Simulation summary

HSE06 with spin-orbit coupling where it matters, averaged at 300 K, over all directions predicts that AlBe2CuTe4 (I-4) has a mean hole mass in HSE06 of 0.44 mₑ.

HSE06 with spin-orbit coupling where it matters, averaged at 300 K, over all directions gives ordered In0.5Ga0.5P (Pmc21) a mean hole mass in HSE06 of 0.50 mₑ.

HSE06 with spin-orbit coupling where it matters, averaged at 300 K, over all directions gives CdBaTe2 (I4/mcm) a mean hole mass in HSE06 of 0.53 mₑ.

HSE06 with spin-orbit coupling where it matters, averaged at 300 K, over all directions gives MoHgO4 (C2/c) (carriers: holes) a mean hole mass in HSE06 of 1.57 mₑ.

HSE06 with spin-orbit coupling where it matters, averaged at 300 K, over all directions predicts that Be2SrP2 (I4/mmm) has a mean hole mass in HSE06 of 0.42 mₑ.

HSE06 with spin-orbit coupling where it matters, averaged at 300 K, over all directions gives YInS2 (R-3m) a mean hole mass in HSE06 of 0.30 mₑ.

HSE06 with spin-orbit coupling where it matters, averaged at 300 K, over all directions gives MgZnBe2Te4 (P21) a mean hole mass in HSE06 of 0.54 mₑ.